Simulation summary

Calculations on a Te dopant on a Se site (Te_Se) (site 2 of 2) in Y8CuSe7 (#139) (1 in every 14 substituted) with DFT-PBEsol yield a density of states within about 0.4 eV of the Fermi level of 0.484 states/eV per atom. Calculations on Nb5SiAs2 (#15) with DFT-HSE06 yield a density of states within about 0.4 eV of the Fermi level of 0.425 states/eV per atom. Calculations on Si substituting for Sb in Mg2RhNiSb2 (C2/c) (1 in 8) with DFT-r2SCAN yield a density of states within about 0.4 eV of the Fermi level of 0.535 states/eV per atom. Calculations on BaMg2AgGa (#107) with r2SCAN+D3(BJ)-ATM yield a density of states within about 0.4 eV of the Fermi level of 0.593 states/eV per atom. Calculations on Mg3Pd3In (R-3m) with DFT-r2SCAN yield a density of states within about 0.4 eV of the Fermi level of 0.340 states/eV per atom. With DFT-r2SCAN, we obtain for Ti4NbNi3Ge4 (#6) a density of states within about 0.4 eV of the Fermi level of 0.668 states/eV per atom. With DFT-HSE06, we obtain for a neutral Mo vacancy defect (Vac_Mo) (site 1 of 2) in NbWMo2C2 (#4) (24-atom host supercell) a density of states within about 0.4 eV of the Fermi level of 0.377 states/eV per atom. Calculations on Zr2TiN (#71) with DFT-PBEsol yield a density of states within about 0.4 eV of the Fermi level of 0.751 states/eV per atom. Calculations on Sc3FeSi3 (C2/m) with r2SCAN+rVV10 yield a density of states within about 0.4 eV of the Fermi level of 0.586 states/eV per atom. With r2SCAN+rVV10, we obtain for Fe2Pt3Ni3 (#22) a density of states within about 0.4 eV of the Fermi level of 0.628 states/eV per atom, a spin polarisation near the Fermi level of -57.12 % and a largest spin moment on one atom of 3.412 μB. Calculations on a neutral Ta vacancy in MgTa2Pd9 (P4/mmm) (24-atom cell) with r2SCAN+D3(BJ) yield a density of states within about 0.4 eV of the Fermi level of 0.610 states/eV per atom. Calculations on TaVAl6 (#123) with DFT (LDA) yield a density of states within about 0.4 eV of the Fermi level of 0.252 states/eV per atom.